DFT results

HSEsol run on tetragonal Sc4AuGa3 in P4/mmm finished: calculated E_gap = 0.00 eV